With PET-OMat-S (machine-learned potential), we obtain for CaAuZn2Ga (I4mm) a frequency of the lowest Γ-point optical mode (negative values denote imaginary frequencies) of 55.48 cm^-1.

With MACE-MPA-0 (machine-learned potential), we obtain for Ca3MgW4O16 (C2) a frequency of the lowest Γ-point optical mode (negative values denote imaginary frequencies) of 73.27 cm^-1.

Calculations on ordered GaSe0.5S0.5 (R3m) (+2% (0001) biaxial strain) with rev-vdW-DF2 yield a frequency of the lowest Γ-point optical mode (negative values denote imaginary frequencies) of 61.20 cm^-1.

Calculations on Tl2VSCl5 (I4mm) with PET-MAD-S 1.6 (machine-learned potential) yield a frequency of the lowest Γ-point optical mode (negative values denote imaginary frequencies) of 17.59 cm^-1.